Within RPBE ΔSCF on r2SCAN+rVV10 geometries, a W atom (in Cl4W; bonded to 4 Cl, and to 4 Cu of the surface) of the adsorbed product of the step WCl5 → WCl4* + Cl* on pristine Cu(111) (adsorption density 1.14 nm⁻²) (remark: its lab check passed, but had no case like this; may be in another magnetic state; its calibration, in a metal, may not carry over; the product may have lower forms; less sure for a transition metal in a compound) is found to have a W 4f7/2 core-level binding energy relative to E$_{F}$ (calibrated against one experimental peak) of 31.62 eV.
Within r2SCAN ΔSCF on r2SCAN+rVV10 geometries, a surface W atom (bonded to 2 O and 10 W, and to C of the adsorbate; 1.2 Å below the adsorbate-free surface's top heavy atom) beside reacted Mo(CO)6 (split into C5MoO5 (on O) and CO (on W)) on W(110), with half a layer of O in threefold hollows (2×1) (coverage 0.88 per nm²) (remark: its lab check passed, but had no case like this; other products may be lower) is found to have a W 4f7/2 core-level binding energy relative to E$_{F}$ (calibrated against one experimental peak) of 31.70 eV, a XPS chemical shift of W 4f7/2 from the substrate component of 0.31 eV, an initial-state W 4f7/2 chemical shift referenced to the substrate signal of 0.42 eV and a final-state component of the W 4f7/2 CLS (referenced to the substrate line) of -0.11 eV.